ωB97M(2)//PBE0-D3(BJ) gives the gas-phase reaction TiCl3(OiPr) → TiCl3(OH) + propene (remark: not checked against measurements) an enthalpy of activation at 298 K (one step) of 186.4 kJ mol⁻¹.

ωB97M(2)//PBE0-D3(BJ) predicts that the gas-phase reaction Mo(NtBu)2(OiPr)2 → Mo(NtBu)2H(OiPr) + Me2CO (remark: not checked against measurements; the saddle lies below the separated products) has an enthalpy of activation at 298 K (one step) of 139.0 kJ mol⁻¹.